Computed values

hybrid DFT (HSE06) predicts that the C-Sc pair (CO–ScHf) in baddeleyite-type HfO$_2$ (charge +2, spin 1/2, on the O site with 3 Hf at a mean 2.08 Å, about C1 symmetry, nucleus: Hf with 6 O at 2.03 to 2.29 Å and 1 C at 2.44 Å, 2.44 Å from the atom with the most spin) (remark: the isotropic part lacks core polarization) has a Hf-177 isotropic HFCC of 63.4 MHz and an axial part (A∥ − A$_{iso}$)/2 of the ¹⁷⁷Hf hyperfine tensor of 6.51 MHz. r²SCAN+rVV10 gives the Ruddlesden–Popper (RP) compound Ca$_5$Hf$_4$O$_{13}$ (stress-free, space group Cmc21) (remark: not checked against measurements) a CN_eff(Hf) of 6, a maximum Hf displacement from the ideal position of 0.18 angstrom and a maximum O displacement from the ideal position of 0.72 angstrom. hybrid DFT (HSE06) gives a •N≡Ga2Al dangling bond with an added F, near the interface of Si$_3$N$_4$ on polar-face Al$_{0.25}$Ga$_{0.75}$N (1.1 Å from the Si$_3$N$_4$/N-face Al$_{0.25}$Ga$_{0.75}$N(000-1) interface (interface 2), on the Al$_{0.25}$Ga$_{0.75}$N side) (remark: one site in one model; a lower structure may be missing; the passivant doesn't stay bonded at the defect; the defect moves or rebonds away from this site; its depth differs with its charge; this method missed its lab check) a trap energy E$_T$ − E$_V$ for the -1/-2 transition, with respect to the Al$_{0.25}$Ga$_{0.75}$N valence band of 2.15 eV. DFT (PBEsol) gives the band of the rock of CH3 bonded to N (the highest in wavenumber of 3 such; 3 modes per cell) at the reacting site after the step O-H* + Mo(NMe2)4 → O-Mo(NMe2)3* + HNMe2 on α-cristobalite SiO2(101) with 4.9 single silanols per nm² (1.6 nm² cell) (remark: not checked against measurements; the product may have lower forms; rough, from few k-points) an IR band intensity per simulation cell (sum over both field directions parallel to the surface) of 9.1 km/mol.